When VSi2 (P6422) is measured, the formation enthalpy is -30 kcal/mol (298 K). We ran RPA@PBEsol on C40 VSi2 (#181) (remark: doubtful: it includes the strain energy of another functional's geometry) and found that its formation energy is -0.42 eV per atom.
We ran MACE-MPA-0 (machine-learned potential) on Ba2HfTaO6 (P4/mmm) and found that its formation energy is -3.25 eV per atom.
We ran r²SCAN+D3(BJ)-ATM on InLi6Ba2 (#164) (uniaxial [0001] strain of +3%) (remark: doubtful: the k-mesh, or the interpolation on it, may be too coarse) and found that its density of states within about 0.2 eV of the Fermi level is 0.497 states/eV per atom.
In experiments on InLa (Pm-3m), a = 3.985 Å (CsCl type, 298 K). When CsCl-type InLa is calculated with r2SCAN, the lattice constant a is 3.957 Å, the density is 6.801 g/cm³ and the mean distance to the nearest neighbour is 3.427 Å.
We ran SevenNet-l3i5 (machine-learned potential) on Pb7Ir3 (#229) and found that its bulk modulus is 76 GPa.
We ran PET-OMat-S (machine-learned potential) on Co2Rh3Ru (#156) and found that its lowest optical phonon at the zone centre (negative if imaginary) is 70.53 cm⁻¹.
When Ga2B4N3P3 (#156) is calculated with PBEsol, the lowest optical phonon at the zone centre (negative if imaginary) is 35.57 cm⁻¹.
We ran PET-OMat-S (machine-learned potential) on PuIn3 (P4/mmm) (+2.4% biaxial strain in the (001) plane) (remark: not the ground state) and found that its energy relative to the unstrained cell is 6.917 meV/atom and its mean in-plane stress, positive in tension is 1.751 GPa.
When Lu4NO3 (#221) is calculated with PBEsol, the Poisson's ratio (Hill average) is 0.245, the longitudinal speed of sound in a polycrystal is 4.988 km/s, the transverse speed of sound in a polycrystal is 2.898 km/s and the elastic Debye temperature is 411.2 K.
When Mo2AgYO8 (#164) is calculated with DD-r²SCANH, the calculated band gap is 6.56 eV.
We ran r²SCAN+SOC on Mo2Zr3HfSi4 (#38) ((001) in-plane biaxial strain of -1%) and found that its density of states within about 0.2 eV of the Fermi level is 0.314 states/eV per atom.
When Ni2PbBr6 (#162) is calculated with HSE06 (remark: doubtful: it includes the strain energy of another functional's geometry), the formation energy is -0.97 eV per atom.